Simulation summary

When the C11b MoSi2 (112)[1-10] symmetric tilt GB with Sn on Si sites (1.22 at/nm² of solute) is calculated with PBEsol (remark: not checked against measurements), the segregation energy relative to the equivalent site in bulk MoSi2 (negative if bound), most stable site is -0.92 eV.